First-principles data

PBE run on pyrochlore sodium metaantimonate, neutral antimony vacancy, simulation box of 40 atoms finished: total spin moment m_s of the cell = 5 μ_B, largest on-site spin moment = 0.600 μ_B
PBEsol run on CuAl in R-3m, rhombohedral, (10-10) surface plane, 7.1 Å slab finished: mean density of states in a window of roughly ±0.2 eV centred on E_F = 0.284 states/eV per atom
PBEsol run on Al2PAs in R3m, (11-20) surface, 9.9 Å film finished: VBM depth below vacuum = 5.5 eV
LDA run on Se2S7 in P1 (remark: doubtful: it includes the strain energy of another functional's geometry) finished: ΔH_f = 0.0 eV per atom
PBEsol run on K3CsS6 in Cm, monoclinic finished: electron band mass = 0.62 m0
rigid-ion Morse (force field) run on GeSi2O6 in C2 finished: V/N = 14 Å³ per atom
MACE-MPA-0+D3(BJ) (machine-learned potential) run on InTl3CdAs4Se in R3m, rhombohedral finished: arithmetic mean of the Voigt and Reuss shear moduli = 11.51 GPa, E_VRH = 32.12 GPa, C11 = 71.63 GPa, C12 = 44.53 GPa, C13 = 38.74 GPa, C33 = 72.61 GPa
PBE run on Ag3Au, (111) slab, approximately 10 Å thick, with In on the outermost Ag sites finished: vacuum work function = 3.9 eV
PET-OMat-S (machine-learned potential) run on NbAs (niobium monoarsenide) in I41md, tetragonal, (100) surface plane, 6.9 Å slab finished: surface energy = 2.1 J/m2
PBE+D3 run on MgCdZnO3 in P3m1, neutral Li interstitial, 24-atom cell, from the pure elements (remark: doubtful: it includes the strain energy of another functional's geometry) finished: E_form = 1.0 eV
PBE+rVV10L run on MoSSe in Pm, monoclinic, 2D sheet, thickness of 2 layers (remark: doubtful) finished: VBM depth below vacuum = 5.3 eV
PBE run on CoSi2, (110) film, about 9 Å thick finished: vacuum work function = 4.9 eV